Formula  Symmetry  System  Method  Remark  Result
pentatitanium trisilicide (Ti$_5$Si$_3$)  #193  solute Fe atoms, element-rich limits at μ$_i$ = μ$_i$(pure element) or where a vacancy formation energy reaches zero, other compounds neglected  DFT-r2SCAN  not checked against measurements  equilibrium activation energy of diffusion as an interstitial, from its most stable site (Ti-rich) 1.35 eV; equilibrium activation energy of diffusion as an interstitial, from its most stable site (Si-rich) 2.14 eV
Al(CH$_3$)F$_2$ on Al-terminated Ni$_2$Al$_3$(10$\bar{1}$1)  -  -  rev-vdW-DF2  this method missed its lab check  adsorption energy (negative if bound) -2.33 eV; formation energy (against Al(s), CH4(g), HF(g) and H2(g)) -4.38 eV
the gas-phase reaction CF2C(OH)CHC(CF3)OH → CF2C(O)CHC(CF3)OH + H  -  -  optB88-vdW//PBE0-D3(BJ)  not checked against measurements  reaction enthalpy at 298 K 276.3 kJ/mol
rutile germanium oxide  #136  antimony-on-germanium substitution, most favourable atomic arrangement for each defect charge  DD-r2SCAN  not checked against measurements  lowest principal value of the elastic dipole (positive if it expands the crystal) (charge +1, Fermi level at the valence band top) 9.2 eV; middle principal value of the elastic dipole (positive if it expands the crystal) (charge +1, Fermi level at the valence band top) 10.8 eV; highest principal value of the elastic dipole (positive if it expands the crystal) (charge +1, Fermi level at the valence band top) 15.0 eV
niobium metal (Nb)  #229  solute Bi atoms  optB86b-vdW on r2SCAN geometries  the same calculation in r2SCAN missed its lab check on differences between solutes  equilibrium activation energy of diffusion by vacancies, from its most stable site 3.16 eV
zinc-blende GaAs  F-43m  As on Ga's site next to a vacancy of Ga, charge -2, spin 1/2, about Cs symmetry, nucleus: As with 3 Ga at 2.46 Å and 1 As at 2.58 Å, with the most spin  DD-PBE0 on HSE06 geometries  the isotropic part lacks core polarization  isotropic ⁷⁵As hyperfine coupling a 236 MHz; axial ⁷⁵As hyperfine coupling b (A∥ = a + 2b) 52.6 MHz
Si(110):F with one F per top Si  -  etch step (*Si)SiF3 + Cl(g) → *Si• + SiClF3(g) (Cl• breaking the last Si-Si back bond; once the site has reacted with 2 F2), in-plane supercell area: 1.25 nm2  transition-state theory on r2SCAN+rVV10  this method missed its lab check on barriers; a barrierless path may exist; semilocal DFT tends to lower or remove radicals' barriers  log10 of the rate constant of crossing the barrier in s⁻¹ (from the adsorbed state, 25 °C) 8.8; log10 of the rate constant of crossing the barrier in s⁻¹ (from the adsorbed state, 250 °C) 10.3
Rh(fcc)/Nb(bcc, 4 ML)/Rh(fcc) stack in the (111)/(110)/(111) orientation  -  films in order from the bottom, supercell of 11/9/11 surface cells, strained ≤ 0.4% to match, close-packed rows of each film at 5° then 5° to those of the film below, no misorientation between the two leads  DFT-r2SCAN  an idealized interface  interlayer spacing (between the Nb and the upper Rh) 2.23 Å; shortest Nb-Rh distance (between the Nb and the upper Rh) 2.63 Å
zirconium mononitride (ZrN)  #225  freestanding nanowire (growth direction [100], diameter 0.45 nm), periodic Zr$_3$N$_3$ cell of 6 atoms, current parallel to the wire, at 300 K  DFT-r2SCAN  not checked against measurements; magnetic here, unlike the bulk, perhaps spuriously; another spin state competes  ballistic conductance 1.46 G₀; ballistic conductance per cross-sectional area 0.717 ×10¹⁵ S/m²; ratio to the bulk's ballistic conductance per area 0.683; ratio to the bulk's conductivity (at the same constant relaxation time) 0.311; share of the ballistic conductance in the majority spin channel 66 %
surface step SiH$_2$OC(CH$_3$)(CHC(CH$_3$)(O))* → acac* + SiH$_2$* on the Co/Si-terminated CoSi$_2$(110) surface  -  acac: acetylacetonate  harmonic transition-state theory on optB88-vdW//rev-vdW-DF2  the same calculation in rev-vdW-DF2 missed its lab check on barriers  log10 of the forward rate constant in s⁻¹ (200 °C) 5.3; log10 of the forward rate constant in s⁻¹ (300 °C) 6.8; log10 of the forward rate constant in s⁻¹ (400 °C) 7.9; log10 of the backward rate constant in s⁻¹ (300 °C, per site at unit coverages) 8.2
protonolysis reaction Nb(OH)2Cl3(g) + H2O(g) → Nb(OH)3Cl2(g) + HCl(g)  -  -  transition-state theory with Eckart tunneling on ωB97M-V//ωB97X-D3(BJ)  this method missed its lab check on rates  log10 of the rate constant in cm³ molecule⁻¹ s⁻¹ (100 °C, high-pressure limit) -14.2; log10 of the rate constant in cm³ molecule⁻¹ s⁻¹ (200 °C, high-pressure limit) -14.0; log10 of the rate constant in cm³ molecule⁻¹ s⁻¹ (300 °C, high-pressure limit) -13.8; log10 of the rate constant in cm³ molecule⁻¹ s⁻¹ (400 °C, high-pressure limit) -13.6
regular Si–Si bond with an extra H near the interface of SiO$_2$ on Si$_{0.25}$Ge$_{0.75}$(001) at its own relaxed lattice constant  -  depth in Si$_{0.25}$Ge$_{0.75}$ = 0.7 Å, relative to interface 2  DFT-r2SCAN  one site in one model; the passivant doesn't stay bonded at the defect; the defect moves or rebonds away from this site; its rebonding leaves an atom further out short of a bond; not checked against measurements  passivation reaction energy (negative if exothermic) exchanging atoms with H2 molecules (Fermi level at mid-gap of Si0.25Ge0.75) 0.92 eV
rutile SnO2  P42/mnm  Ta on Sn's site next to Zn on Sn's site, charge +1, spin 1, about C1 symmetry, nucleus: Sn with 6 O at 2.02 to 2.21 Å, 3.69 Å from the atom with the most spin  DFT-HSE06  the isotropic part lacks core polarization  principal ¹¹⁹Sn hyperfine value (smallest in size) 55.9 MHz; principal ¹¹⁹Sn hyperfine value (middle in size) 58.5 MHz; principal ¹¹⁹Sn hyperfine value (largest in size) 66.5 MHz
V2N  P-31m  Hf migration by the vacancy mechanism, on V's site, paired with a vacancy of V  DFT-r2SCAN  -  Bader charge of Hf (in the lowest state) 1.37 e; magnetic moment of Hf (in the lowest state) 0 μB; relaxation volume (in the lowest state) 4.1 Å³; shortest Hf-N distance (in the lowest state) 2.06 Å
amorphous In-Zn oxide (In:Zn = 2:1)  -  Zn atom (bonded to 4 O; 2.60 Å from the defect) at interstitial H (charge +1; as a hydroxyl; nearest metals Zn at 2.4 Å, Zn at 2.6 Å, In at 2.7 Å, In at 2.9 Å and In at 2.9 Å)  DFT-r2SCAN  not checked against measurements; a learned potential made the glass; without the cell's charged background, about 0.2 eV higher per unit of positive charge; with the core hole its sign may differ  initial-state Zn 1s binding-energy shift (relative to its element's mean in the defect-free film) 0.42 eV; initial-state Zn 1s binding-energy shift (relative to the same atom without the defect) 0.17 eV
HfZrO4  Pc  La on Hf's site next to Ta on Hf's site, an ordered alloy, in its lowest form at each charge  DFT-HSE06  not checked against measurements  lowest principal value of the elastic dipole (positive if it expands the crystal) (charge 0) 10.6 eV; middle principal value of the elastic dipole (positive if it expands the crystal) (charge 0) 14.2 eV; highest principal value of the elastic dipole (positive if it expands the crystal) (charge 0) 18.6 eV
an O vacancy with 2 N in place of 2 O beside it near the interface of amorphous HfO2 on amorphous SiO2  -  1.2 Å into the amorphous HfO2 from interface 1  HISS  one site in one model; involves a charge at which two N have bonded as N2 or its anion; the defect moves or rebonds away from this site; a nearby site is lower; a lower state of another sort isn't counted; an unsure charge correction; the same calculation in HSE06 missed its lab check  transition level above valence band of amorphous HfO2 (+5/0) 3.00 eV
bare Ir(111)  -  band of the antisymmetric C-H stretch of CH3 bonded to N (2 modes per cell) at the reacting site before the step NMe2* + H* → HNMe2 (earlier: HNMe2 dissociates at a bond to H), 1.0 nm² cell  r2SCAN+rVV10  not checked against measurements  infrared intensity (per cell, field normal to the surface) 0.0 km/mol
an O vacancy with added H near the interface of amorphous Al2O3 on amorphous SiO2  -  1.2 Å into the amorphous Al2O3 from interface 2  DFT-r2SCAN  one site in one model; not checked against measurements  binding energy (positive if bound) relative to a free H atom (charge +1 before and after) 4.10 eV; binding energy (positive if bound) relative to a free H atom (charge 0 before and after) 1.60 eV; binding energy (positive if bound) relative to a free H atom (charge -1 before and after) 3.27 eV; binding energy (positive if bound) relative to a free H atom (Fermi level at the CBM of amorphous Al2O3) 3.27 eV
α-cristobalite SiO$_2$(101) slab bearing 4.9 single silanols (≡Si-OH) per square nanometer of surface  -  band of the wag of CH2 bonded to C and O (mixed with the umbrella of CH3 bonded to C; 3 modes per cell) at the reacting site after the step O-H* + Hf(OEt)4 → O-Hf(OEt)3* + EtOH, slab model with a cell area of 1.6 nm²  r2SCAN+rVV10  not checked against measurements; the product may have lower forms  infrared intensity (per cell, field normal to the surface) 5.5 km/mol
Rh  Fm-3m  cleavage through a sheet of P on Rh sites in the (111) plane, 4.0 P per nm² or 1 per 4 primitive cells of the plane, neutral cell, cut between atomic planes 2.19 Å apart  DFT-r2SCAN  -  rigid separation energy (at a rigid opening of 0.25 Å) 0.385 J/m²; rigid separation energy (at a rigid opening of 0.45 Å) 0.951 J/m²; rigid separation energy (at a rigid opening of 0.65 Å) 1.529 J/m²; rigid separation energy (at a rigid opening of 0.9 Å) 2.157 J/m²; rigid separation energy (at a rigid opening of 1.4 Å) 3.022 J/m²; rigid separation energy (at a rigid opening of 2.2 Å) 3.635 J/m²
H/Ge(111) at a coverage of one H on every top-layer Ge atom  -  etch step (*Ge)SiHF2 → *GeH + SiF2(g) (SiF2 leaving), lateral cell size: 1.25 nm²  HSE06-D3(BJ)//r2SCAN+rVV10 with a ωB97M-V cluster correction  r2SCAN+rVV10 missed its lab check on desorption  reaction energy (to the separated products) 1.69 eV
atomic H on PF$_3$-precovered Ru(0001) (2.9 PF$_3$/nm²)  -  periodic surface cell of 1.02 square nanometres  optB88-vdW//rev-vdW-DF2  the same calculation in rev-vdW-DF2 missed its lab check on clean surfaces  formation energy (against H2(g)) -0.53 eV; change in adsorption energy from the clean surface (positive if weaker) 0.03 eV
amorphous phase of In-Ga-Zn-O with 2:3:1 cation stoichiometry  -  O atom (bonded to 1 In and 3 Ga at 1.88 to 2.30 Å), defect-free quenched configuration #3  LAK on r2SCAN geometries  such values missed their lab check; a learned potential made the glass  quadrupole coupling C_Q of ¹⁷O 2.86 MHz
amorphous In-Zn-O with In:Zn = 1:3  -  Zn atom (bonded to 4 O; 2.81 Å from the defect) at an O vacancy holding two H (charge 0; as two H on metals; the missing O was bonded to 3 In and 1 Zn; nearest metals In at 1.7 Å, Zn at 2.3 Å, In at 2.4 Å, In at 2.7 Å and In at 3.6 Å)  HSE06 on r2SCAN geometries  such values missed their lab check; a learned potential made the glass  quadrupole coupling C_Q of ⁶⁷Zn 32.6 MHz
α-Al$_2$O$_3$ (0001), clean surface  -  reaction AlCl3(en)* + 3 H* (on O) → Al vacancy holding 3 H + AlCl3(en)(g) (en = ethylenediamine) at a top Al atom (originally bonded to 3 O), in-plane supercell area: 1.37 nm2  ωB97M-V//r2SCAN+rVV10  not checked against measurements; a state may be metastable  desorption energy of the etch product 3.61 eV
β-Si$_3$N$_4$ (0001) with surface densities of 6.0 nm⁻² for NH$_2$ and 6.0 nm⁻² for NH  -  O atom (in a molecule with no bond to the surface; bonded to H and C; accepting an H bond from N, donating an H bond to N) of intact adsorbed EtCOOH, θ = 0.67 nm⁻²  r2SCAN ΔSCF on r2SCAN+rVV10 geometries  not checked against measurements  core-level O 1s binding-energy shift (relative to O bonded to H and C in gaseous EtCOOH) -3.31 eV; initial-state part of the O 1s shift (relative to O bonded to H and C in gaseous EtCOOH) -1.66 eV; final-state (screening) part of the O 1s shift (relative to O bonded to H and C in gaseous EtCOOH) -1.65 eV
Al2SbAs  P-4m2  Se on As's site, an ordered alloy  DD-RSH-CAM + a hydrogenic model with r2SCAN's band mass  spin-orbit coupling matters here, and is left out; this method missed its lab check  transition level above valence band (+1/0) 1.40 eV; transition level below conduction band (+1/0) 0.02 eV
ZnTe (F-43m) with Cu on 3.12% of the Zn sites (5.6×10²⁰ cm⁻³)  -  periodic array of neutral dopants, at the undoped r2SCAN+rVV10 lattice, no spin-orbit coupling  TASK on r2SCAN geometries  the same calculation in HSE06 missed its lab check  rise of the absorption edge 0.094 eV
hexagonal lanthanum(III) oxide  #164  complex formed by an yttrium-on-lanthanum substitution and a germanium-on-lanthanum substitution, charge 0, spin 1/2, about Cs symmetry, nucleus: O with 1 Ge at 1.92 Å, 2 La at 2.47 Å and 1 Y at 2.51 Å, 1.92 Å from the atom with the most spin  DFT-HSE06  this charge is never the stable one  isotropic ¹⁷O hyperfine coupling a -100 MHz; axial ¹⁷O hyperfine coupling b (A∥ = a + 2b) -20.9 MHz; quadrupole coupling eQVzz/h of ¹⁷O -4.59 MHz; field-gradient asymmetry η 0.01; net spin on the atom (in its Voronoi cell) 0.140 electrons; net s spin on the atom (in its PAW sphere) 0.012 electrons
single In_N substitution 2.4 Å below the N-terminated (10$\bar{1}$1) surface of ε-TaN  -  -  RPBE on rescaled rev-vdW-DF2 geometries  the same calculation in rev-vdW-DF2 missed its lab check on pure metals; metastable, as a structure with a displaced host atom lies over 1 eV lower; reference state: metastable, as a structure with a displaced host atom lies over 1 eV lower  segregation energy (from the like site 4.8 Å deep, negative if this site is favored) -0.90 eV
Mo  Im-3m  randomly placed Zr atoms on Mo sites, 12.0 per 100 lattice sites  LDA on PBEsol geometries  -  density of states at the Fermi level 0.56 states/(eV atom)